Ga2SSeTe (space group Cm), (010) surface, slab thickness = 5.8 Å | GGA-PBEsol | ionization potential (IP) 5.6 eV